PET-MAD-S 1.6 (machine-learned potential) predicts that CdSnAsSb in I212121 has a volume of 31 Å³ per atom.

PBEsol gives tetragonal BeLiVO4 in I-4 a volume of 11 Å³ per atom.

r2SCAN+D3(BJ) predicts that rhombohedral Y2SeH4 in R-3m has a volume of 12 Å³ per atom.

MACE-MPA-0 (machine-learned potential) predicts that SrAl2Te4 in I422 (-2.25% biaxial strain in the (001) plane) has a volume of 33 Å³ per atom.

r2SCAN+rVV10 predicts that cubic NbNi2In in Fm-3m has a volume of 14 Å³ per atom.

PBEsol gives stannite Cu2CdSnS4 in I-42m a volume of 21 Å³ per atom.

PBEsol gives trigonal Si2CGe in P3m1 a volume of 15 Å³ per atom.

PET-OMAD-S (machine-learned potential) gives orthorhombic RuAl5 in Pmmm a volume of 15 Å³ per atom.

PET-OMat-S (machine-learned potential) gives K2AlO2F in P-3m1 a volume of 13 Å³ per atom.

LDA gives tetragonal Al8CuIr3 in P422 a volume of 15 Å³ per atom.

PBEsol predicts that cubic TiTaW2 in F-43m has a volume of 16 Å³ per atom.

optPBE-vdW predicts that ScZr2Al in I-4m2 has a volume of 21 Å³ per atom.

MACE-MPA-0 (machine-learned potential) predicts that rhombohedral Ni3Cu in R-3m has a volume of 11 Å³ per atom.

r²SCAN predicts that trigonal Zn3STe2 in P3m1 has a volume of 25 Å³ per atom.

r²SCAN predicts that orthorhombic TiNbGaAl in Pmmm (+2% isotropic strain within the (100) plane) has a volume of 16 Å³ per atom.

PBEsol predicts that monoclinic W2Ta3 in C2/m has a volume of 17 Å³ per atom.